Calculated properties

formula, system, method, total magnetization of the cell [Bohr magnetons], largest on-site spin moment [Bohr magnetons]
orthorhombic gadolinium scandate, "gadolinium-site rhodium, 1 out of 8", PBEsol, 49, 6.780